Formula, Symmetry, Case, Method, Remark, Result
Ti3MnAu8, Immm, -, r2SCAN, -, ρ 14.56 g/cm³; nearest-neighbor distance averaged over all atoms 2.783 Å; cell parameter a 4.849 Å; lattice parameter b 8.588 Å; c 9.718 Å; mean interatomic distance between manganese and its 10 nearest neighbouring atoms 2.833 Å
cubic Cu4 Ga1 Hf1, F4̄3m, -, PBEsol+SOC, -, N(E) within ~0.2 eV of EF 0.580 states/eV per atom
orthorhombic Hf1 Ni2 Sc3, Fmm2, -, HSEsol, -, N(E) within ~0.2 eV of EF 0.985 states/eV per atom
tetragonal Cu2 Ge1 S4, I4̄2m, -, PBEsol, without LO-TO splitting, highest-frequency Γ mode without LO–TO splitting 365 cm-1
trigonal Bi3 Ga5 In1 P3, P3m1, -, r2SCAN, -, formation enthalpy -0.09 eV atom⁻¹
tetragonal Nb1 Pd2 V1, P4/mmm, in the TaNbPd₂ lattice, r2SCAN, -, nearest-neighbor distance averaged over all atoms 2.799 Å; average V-site bond length (12 nearest neighbors) 2.834 Å
orthorhombic Hg1 S4 Sn3, Cmmm, -, r2SCAN, -, formation enthalpy -0.33 eV atom⁻¹
orthorhombic As1 Bi1 O4 Y4, Cmmm, -, PBEsol, -, formation enthalpy -2.76 eV atom⁻¹
monoclinic Ba1 Cu1 Sc1 Se3, P2₁/m, -, r2SCAN, -, effective mass of electrons 0.55 m_e
cubic Ti1 W3, Pm3̄n, -, PBEsol+DMFT, -, highest long-lived on-site d-electron moment in the paramagnetic (PM) phase 0.206 Bohr magnetons; largest instantaneous d-electron local moment 1.580 Bohr magnetons; quasiparticle mass enhancement 1.092
GdAlO3, R-3c, -, PBEsol+SOC, -, magnetic moment per atom 1.39 μ_B/atom
InGa4P3Sb2, R3m, +1.5% biaxial strain in the (0001) plane, r2SCAN50, -, computed band-gap energy 2.28 eV